Simulation summary

Crystal, Space group, System, Method, Remark, Result
HfPdZn2, F-43m, -, PBEsol, -, density of states within about 0.2 eV of the Fermi level 0.399 states/eV per atom; mean Fermi velocity 4.821 10⁵ m/s; shear modulus (Hill average) 27.51 GPa; Young's modulus (Hill average) 77.60 GPa; elastic constant C11 154.2 GPa; elastic constant C12 139.9 GPa
Bi2Te3-type In2Te3, R-3m, -, HSE06, -, density of states within about 0.2 eV of the Fermi level 0.172 states/eV per atom
ScPtCd, I4mm, -, HISS, -, density of states within about 0.2 eV of the Fermi level 0.193 states/eV per atom; mean Fermi velocity 8.614 10⁵ m/s
FePt2Pd, P4/mmm, -, PBEsol, not the ground state, density of states within about 0.2 eV of the Fermi level 0.963 states/eV per atom; mean Fermi velocity 4.241 10⁵ m/s; spin polarisation near the Fermi level 2.88 %; shear modulus (Hill average) 89.97 GPa; Young's modulus (Hill average) 238.9 GPa; elastic constant C11 423.5 GPa
La2Y2PSbBi2, P2/m, biaxially strained by +1.2% in the (100) plane, MS-PBEl, -, density of states within about 0.2 eV of the Fermi level 0.144 states/eV per atom
LaIr2Ga2, I4/mmm, -, r2SCAN, -, density of states within about 0.2 eV of the Fermi level 0.422 states/eV per atom; shear modulus (Hill average) 59.53 GPa; Young's modulus (Hill average) 154.5 GPa; elastic constant C11 207.4 GPa; elastic constant C12 99.83 GPa; elastic constant C13 88.05 GPa
L12 TaIr3, Pm-3m, at p = 2 GPa, r2SCAN, -, density of states within about 0.2 eV of the Fermi level 0.307 states/eV per atom; mean Fermi velocity 6.744 10⁵ m/s
Be, P6_3/mmc, +5.4% shear deformation between [0001] and [11-20], WC, -, "density of states within about 0.2 eV of the Fermi level 0.070 states/eV per atom; Drude plasma energy (mean over directions) 5.748 eV; resistivity times mean free path, ρλ (mean over directions) 18.77 10⁻¹⁶ Ω m²"
SnGe6C, P3m1, uniaxial strain ∥ [0001]: +0.75%, LDA, -, "density of states within about 0.2 eV of the Fermi level 0.231 states/eV per atom; energy relative to the unstrained cell 0.635 meV/atom; uniaxial stress, positive in tension 1.208 GPa"
Ti2Ru3Al, P4/mmm, -, optB88-vdW, -, density of states within about 0.2 eV of the Fermi level 0.408 states/eV per atom
L10 AuCu, P4/mmm, -2% uniaxial strain along [100], r2SCAN+SOC, -, "density of states within about 0.2 eV of the Fermi level 0.255 states/eV per atom; mean Fermi velocity 10.81 10⁵ m/s; uniaxial stress, positive in tension -3.442 GPa"
Sc3As2S, P-3m1, -, MS0, -, density of states within about 0.2 eV of the Fermi level 0.287 states/eV per atom